First-principles data

formula & space group & case & functional & calculated HOMO-LUMO energy gap ΔEHL [eV] \\
\hline
AlGaP2 & #156 & neutral native P interstitial, periodic cell with 36 atoms & PBEsol & 0.000 \\